[HSE06-D3(BJ)//r²SCAN+rVV10] Si(111)(2×2) surface reconstructed with adatoms and rest atoms, no adsorbates, etch step CH2F2(g) → CH2F (on 1 Si) + F (on 1 Si) (CH2F2 breaking its C-F bond), 1.54 nm² surface cell (remark: not checked against measurements): reaction barrier with respect to the adsorbed reactant = 0.82 eV, apparent activation barrier relative to the separated reactants = 0.56 eV, reverse barrier = 3.86 eV, overall barrier (largest rise from any state to a later one) = 0.82 eV
[r²SCAN on HSE06 geometries] cassiterite (SnO2), Cd-for-Sn substitution, charge -1, spin 1/2, about C2h symmetry, nucleus: O with 2 Sn at 2.04 Å and 1 Cd at 2.15 Å, with the most spin, mean of 2 alike: ¹⁷O nuclear quadrupole coupling e²Qq/h = 7.94 MHz, spin density integrated over the atom's Voronoi cell = 0.241 electrons
[B3LYP-D4/C-PCM] second transition state in the aqueous oxidation of the Si-H bond of SiH(SiH3)2-H (a cluster model of silicon) by HO2⁻, 6 further explicit waters, etchant at 1 mol/L, multistep oxidation; at this point: H-O forms, Si-H breaks and O-O breaks: Si(central)–H(leaving) bond length = 1.622 Å, absolute value of the imaginary frequency = 638 cm^-1
[r²SCAN ΔSCF on r²SCAN+rVV10 geometries] Ru(0001) surface with a monolayer of hydrogen adsorbed at fcc hollow sites, C atom (in C16H41HfN4, which has no bond to the surface; bonded to 2 H, N and C; C-N 1.46 Å, C-C 1.53 Å; one of 5 alike) of reacted Hf(NEt2)4 (turned into C16H41HfN4 (with H from the slab, with no bond to the surface)), surface coverage 0.63 nm⁻² (remark: not checked against measurements; other products may be lower; the hole is probably overscreened in this small cell; a charge-transfer final state, so the main line may lie higher): core-level C 1s binding-energy shift (relative to C bonded to 2 H, N and C in gaseous Hf(NEt2)4, a mean over 8 such atoms, after adding the adsorbate-free surface's work function) = 1.00 eV, final-state (screening) part of the C 1s shift (relative to C bonded to 2 H, N and C in gaseous Hf(NEt2)4, a mean over 8 such atoms, after adding the adsorbate-free surface's work function) = -0.81 eV
[transition-state theory on RPBE//r²SCAN+rVV10] bare Ge(100), with buckled dimers (p(2×2)), reaction H2O → OH* + H* (dissociative adsorption), 1.28 nm² surface cell (remark: r2SCAN+rVV10 missed its lab check on barriers): log10 r (r in s⁻¹ per free site), from the gas phase at 1 Torr and 100 °C = -5.9, log10 r (r in s⁻¹ per free site), from the gas phase at 1 Torr and 200 °C = -4.3, log10 r (r in s⁻¹ per free site), from the gas phase at 1 Torr and 300 °C = -3.2, log10 r (r in s⁻¹ per free site), from the gas phase at 1 Torr and 400 °C = -2.4
[DFT-HSE06] A-La2O3, Ti-for-La substitution, charge +2, spin 1/2, about Cs symmetry, nucleus: Ti with 4 O at 1.82 to 1.84 Å, part of the defect, 3.32 Å from the atom with the most spin (remark: not checked against measurements): ⁴⁷Ti quadrupolar coupling constant = 54.6 MHz, η_EFG = 0.22
[ωB97M-V/C-PCM//B3LYP-D4] Si–N bond cleavage in SiF3-NHSi(CH3)3 (a cluster model of SiCN) by HF2⁻ in aqueous solution, 3 additional explicit H₂O, etchant at 1 mol L⁻¹, associative reaction path (remark: this method missed its lab check): complexation free energy at 25 °C (reactant complex minus separated reactants) = 35.1 kJ/mol, free energy of intermediate 1 (adduct) at 25 °C with respect to the separated reactants = -6.5 kJ/mol, free energy at 25 °C of the second activated complex (2 hydrogen transfers) relative to the sum of the individual reactant free energies = 21.4 kJ/mol, Gibbs free energy of the second intermediate (adduct) relative to the separated reactants at 25 °C = -6.5 kJ/mol, Gibbs free energy of TS3 (Si-O bond formation) relative to the separated reactants at 25 °C = 2.4 kJ/mol, Gibbs energy of the third reaction intermediate (adduct) minus the summed Gibbs energies of the individual reactants at 25 °C = -41.7 kJ/mol
[DD-PBE0 on HSE06 geometries] monoclinic HfO2, N-for-O substitution neighboring the Cu interstitial, charge +1, spin 1/2, on the O site with 3 Hf at a mean 2.08 Å, about C1 symmetry, nucleus: Cu with 1 N at 1.90 Å, 3 O at 1.94 to 1.95 Å and 2 Hf at 2.52 to 2.54 Å, part of the defect and with the most spin: spin density integrated over the atom's Voronoi cell = 0.564 electrons
[rev-vdW-DF2] CN adsorbed on the Ru/Si-terminated (110) facet of RuSi with CsCl-type structure at an Si precoverage of 14.4 per nm², surface cell area 0.97 nm² (remark: this method missed its lab check on clean surfaces; the surface itself rearranges; an adsorbed state may be short-lived): energy of formation from CH4(g), NH3(g) and H2(g) = 2.62 eV, ΔE_ads relative to the clean surface (positive = weaker adsorption) = 0.00 eV
[r²SCAN+rVV10] hydroxylated cubic bixbyite In2O3(111) with 3.4 bridging OH groups per nm², reaction O-H* + InEt2(hmds) → O-InEt2* + SiMe3(NHSiMe3) (first ligand exchange; hmds = bis(trimethylsilyl)amido), 1.78 nm² surface cell: transition-state interatomic distance of the H–N bond made in the reaction = 1.29 Å, transition-state interatomic distance of the In–O bond made in the reaction = 2.17 Å, R(O-H) in the transition-state geometry, bond broken = 1.28 Å, R(In-N) in the transition-state geometry, bond broken = 2.28 Å, lower bound on the imaginary frequency of the transition state = 1035 cm^-1
[optB86b-vdW on r²SCAN geometries] Zr (P6_3/mmc), Cr in solid solution (remark: the same calculation in r2SCAN missed its lab check on differences between solutes): equilibrium vacancy-mechanism diffusion activation energy Q, measured from its lowest-energy site = 2.93 eV
[PBEsol on r²SCAN geometries] Mo3Si (Pm-3n), La-for-Mo substitution, rich limits from the elemental reference phases or the onset of spontaneous vacancy formation, neglecting secondary compound phases (remark: not checked against measurements): heat of solution of bulk lanthanum at the Mo-rich limit = 3.60 eV, heat of solution of bulk lanthanum at the Si-rich limit = 3.11 eV
[LDA on r²SCAN+rVV10 geometries] 180° domain wall on (010) in ferroelectric orthorhombic Pca2_1 ZrO2 with Sc substituted for Zr at the wall, defect of charge -1 at (0, 0, 0) in paraelectric parent coordinates, one per 54 Å² of Pbca-like wall, tetragonal pattern inverted, polar layers unshifted (remark: not checked against measurements; uncorrected for its images' field, which can attract the wall): binding energy of the defect to the domain wall, positive for attraction = 0.014 eV, magnitude of the defect energy difference between the two domains = 0.001 eV
[r²SCAN-D4/SMD//B3LYP-D4] the aqueous cleavage of the B-N bond of B(NH2)2-NHB(NH2)2 (a cluster model of boron nitride) by HF with H3O⁺, 3 further explicit waters, etchant at 1 mol/L, its parts already together, associative path (remark: this method missed its lab check): G(INT4, adduct) − G(separated reactants) at 25 °C = -79.6 kJ/mol, free-energy difference at 25 °C (fifth transition state, with B–N cleavage, minus separated reactants) = -27.5 kJ/mol, G(product complex) − G(separated reactants) at 25 °C = -137.6 kJ/mol
[PBEsol ΔSCF on HSE06 geometries] amorphous HfO2 on amorphous InGaZnO4, Hf atom (bonded to 6 O at 2.01 to 2.23 Å; 2.3 Å from the defect's centre; 0.4 Å into the amorphous HfO2 from the interface) at an O vacancy (charge 0; 0.9 Å into the amorphous InGaZnO4 from the interface) in a stack (remark: atoms' shifts narrowly missed their lab check; one small model of the interface; the frozen core made Hf's shifts 21% too large in test molecules): Hf 4f binding energy shift relative to the average inside the defect-free amorphous HfO2 = -0.17 eV, Hf 4f ΔBE (initial-state part, ref. mean BE inside a-HfO2 without the defect) = -0.06 eV, Hf 4f final-state shift, referenced to the mean peak position in the interior of the pristine amorphous HfO2 = -0.11 eV
[DFT-r2SCAN] amorphous In-Ga-O with In:Ga = 3:1, O atom (neighbours Ga at 1.90 Å (which has 5 O), In at 2.12 Å (5 O), In at 2.18 Å (6 O)), no defects, quench #8 (remark: not checked against measurements; a learned potential made the glass): initial-state ΔBE(O 1s) vs. the O mean in the defect-free film = -0.17 eV